Relaxed structures from a DFT study of the reaction SiH3N(CH3)2* → SiH2N(CH3)2* + H* on Si-terminated tetragonal MoSi2(112) precovered with 6.5 Br per nm²

They can include metastable forms and reference structures, such as a clean host or a free molecule. Learned potentials proposed many of the starting structures, and made any amorphous part.

A slab (Br8Mo24Si60), relaxed in rev-vdW-DF2 with the first 48 atoms held:
92
Lattice="12.8556 0 0 -3.222 9.6417 0 0 0 27.5" pbc="T T F"
Si 3.178 3.18 6
Si 9.606 3.18 6
Si -0.039 6.394 6
Si 6.389 6.394 6
Si 3.172 9.608 6
Si 9.6 9.608 6
Si 5.609 2.397 6.673
Si 12.036 2.397 6.673
Si 2.392 5.611 6.673
Si 8.82 5.611 6.673
Si -0.825 8.825 6.673
Si 5.603 8.825 6.673
Mo 1.581 1.583 7.321
Mo 8.009 1.583 7.321
Mo 4.793 4.797 7.321
Mo 11.22 4.797 7.321
Mo 1.576 8.011 7.321
Mo 8.004 8.011 7.321
Si 3.982 0.769 7.968
Si 10.41 0.769 7.968
Si 0.765 3.983 7.968
Si 7.193 3.983 7.968
Si 3.977 7.197 7.968
Si 10.404 7.197 7.968
Si 3.196 3.199 8.641
Si 9.624 3.199 8.641
Si -0.02 6.413 8.641
Si 6.407 6.413 8.641
Si 3.191 9.627 8.641
Si 9.619 9.627 8.641
Mo 5.597 2.385 9.289
Mo 12.024 2.385 9.289
Mo 2.38 5.599 9.289
Mo 8.808 5.599 9.289
Mo -0.836 8.813 9.289
Mo 5.591 8.813 9.289
Si 1.57 1.571 9.937
Si 7.997 1.571 9.937
Si 4.781 4.785 9.937
Si 11.209 4.785 9.937
Si 1.564 7.999 9.937
Si 7.992 7.999 9.937
Si 4 0.787 10.609
Si 10.428 0.787 10.609
Si 0.784 4.001 10.609
Si 7.212 4.001 10.609
Si 3.995 7.215 10.609
Si 10.423 7.215 10.609
Mo 9.607 3.199 11.238
Mo 3.184 3.202 11.266
Mo -0.025 6.388 11.271
Mo 6.408 6.386 11.269
Mo 3.2 9.63 11.254
Mo 9.617 9.619 11.28
Si 11.985 2.418 11.843
Si 5.617 2.397 11.867
Si 2.406 5.611 11.856
Si 8.755 5.658 11.872
Si -0.827 8.822 11.87
Si 5.624 8.82 11.864
Si 8.033 1.611 12.597
Si -1.472 4.747 12.601
Si 1.616 1.569 12.726
Si 4.814 4.777 12.695
Si 1.605 8.008 12.734
Si 8.012 7.996 12.795
Mo 4.02 0.78 13.107
Mo 4.003 7.222 13.093
Mo 10.419 0.799 13.158
Mo 0.848 4.02 13.249
Mo -2.372 7.244 13.212
Mo 7.222 3.932 13.267
Si 3.272 3.127 13.848
Si 0.064 6.388 13.832
Si 6.297 6.593 13.847
Si 9.668 9.498 13.85
Si 3.214 9.556 13.829
Si 9.526 4.886 13.99
Si -0.547 2.073 14.241
Si 5.716 2.19 14.487
Si 9.305 2.617 14.511
Si 2.764 5.502 14.459
Si -0.442 8.709 14.47
Si 5.607 8.903 14.511
Br 6.652 5.155 15.655
Br 9.943 6.398 15.778
Br 0.156 3.363 15.997
Br 5.48 2.077 16.743
Br 2.706 5.653 16.723
Br -0.52 8.802 16.735
Br 9.198 2.626 16.782
Br 5.623 8.617 16.764
